Calculated properties

F6HgPb in No. 148 was studied in r²SCAN+rVV10, averaged at 300 K, where its mean hole effective mass mh* equals 2.59 m0.

NV⁻ in 3C-SiC with back Ge at (0, +1, −1)% strain was studied in VASP (PBE), where its D_ZFS equals 1565 MHz, its a_iso(¹³C) at C1 equals 50.3 MHz and its anisotropic hyperfine constant b of ¹³C at C1 equals 22.7 MHz.